{"compound": "Sn3S2Se4", "space_group": "C2/m", "method": "PBE+D3(BJ)", "remark": "doubtful", "effective mass of electrons [m₀]": 0.32}
{"compound": "monoclinic B2 Ga1 In1 N4", "space_group": "P2/m", "method": "DFT-PBEsol", "crystal density [g cm⁻³]": 4.862, "average nearest-neighbor distance ⟨d_NN⟩ [angstrom]": 1.543, "a [angstrom]": 5.193, "cell length b [angstrom]": 3.266, "unit-cell edge length c [angstrom]": 5.670, "lattice angle β of the conventional cell [°]": 111.4}
{"compound": "monoclinic Co2 Ge1 Si1", "space_group": "P2_1", "system": "uniaxial [100] strain of +0.75%", "method": "DFT-PBEsol", "atomic volume [Å^3/atom]": 11.3}
{"compound": "tetragonal Cr1 O6 V1 W1", "space_group": "P-42_1m", "method": "DFT-PBEsol", "density of states N(E) averaged over approximately E_F ± 0.4 eV [states/eV per atom]": 0.368, "near-E_F spin polarization [%]": 42.13, "largest atomic spin magnetic moment [Bohr magnetons]": 2.710}
{"compound": "wurtzite beryllium telluride", "system": "-2.25% isotropic strain within the (0001) plane", "method": "GFN1-xTB (tight binding)", "atomic volume [Å^3/atom]": 20.6}
{"compound": "CdZnSeTe", "space_group": "R3m", "method": "DFT-PBEsol", "atomic volume [Å^3/atom]": 27.9}
{"compound": "hexagonal I1 Mo1 N1", "space_group": "P-6m2", "system": "at p = 1.5 GPa", "method": "DFT-PBE", "density of states N(E) averaged over approximately E_F ± 0.2 eV [states/eV per atom]": 0.477}
{"compound": "rhombohedral Bi2 I2 Mn1 P2", "space_group": "R-3m", "system": "-1.5% isotropic strain within the (0001) plane", "method": "DFT-PBE", "remark": "doubtful", "density of states N(E) averaged over approximately E_F ± 0.2 eV [states/eV per atom]": 0.144, "near-E_F spin polarization [%]": 1.79}
{"compound": "HYO2", "space_group": "Pmn21", "method": "DFT-PBE", "Debye temperature derived from elastic moduli [K]": 521.8}
{"compound": "orthorhombic Ag1 Au1 Ni2", "space_group": "Pmm2", "system": "uniaxial [100] strain of -3%", "method": "DFT-PBEsol", "density of states N(E) averaged over approximately E_F ± 0.2 eV [states/eV per atom]": 1.170, "avg. Fermi velocity v_F [10⁵ m/s]": 2.379, "near-E_F spin polarization [%]": -54.82, "largest atomic spin magnetic moment [Bohr magnetons]": 0.319, "E(ε) − E(0) [meV per atom]": 7.138, "uniaxial tensile stress (negative in compression) [GPa]": -5.952}
{"compound": "B2 RuGa", "method": "DFT-r2SCAN", "bulk modulus K [GPa]": 226}
{"compound": "Mg5Co9Sb7", "space_group": "P-6", "method": "DFT-PBE", "density of states N(E) averaged over approximately E_F ± 0.4 eV [states/eV per atom]": 0.832}